DFT results

When the aqueous equilibrium C2H5NO2 ⇌ C2H4NO2⁻ + H⁺ (ligand, in any protonation state: acetohydroxamate) is calculated with PBE0-D3(BJ)/SMD//B3LYP-D4 with no outer waters and a literature proton hydration energy (remark: the same calculation in ωB97M-V/SMD missed its lab check; the method's mean absolute error on like measurements is 3.8 log units), the acidity constant pK_a at 25 °C is 15.7.